compound  symmetry  system  functional  remark  extrinsic diffusion activation energy (fixed vacancy concentration) [eV]
TiSi  Pnma  osmium diffusion via vacancies, on Ti's site, paired with a vacancy of Ti, axes b < c < a  r2SCAN  this method missed its lab check  2.75